| formula | space group | functional | result |
|---|---|---|---|
| full-Heusler TiRu2Si | - | HSE06 with spin-orbit coupling | linear spin-splitting coefficient at the conduction band minimum (HSE06) 0.00 eV Å; HSE06 Rashba fraction of the CBM spin texture 0.00 %; valley splitting Δ_v of the valence band edge at the HSE06 level 0.000 meV; HSE06 lowest direct band gap minus fundamental band gap, both including spin–orbit coupling 0.54 eV |
| InAl2As3 | Cmc21 | HSE06 with spin-orbit coupling | linear spin-splitting coefficient at the conduction band minimum (HSE06) 0.05 eV Å; HSE06 Rashba fraction of the CBM spin texture 92 %; single-axis share of the spin texture at the conduction band minimum in HSE06 76 %; HSE06-calculated overall uniaxial share of spin polarisation at the conduction band edge 76 %; valley splitting Δ_v of the valence band edge at the HSE06 level 0.000 meV; HSE06 lowest direct band gap minus fundamental band gap, both including spin–orbit coupling 0.00 eV |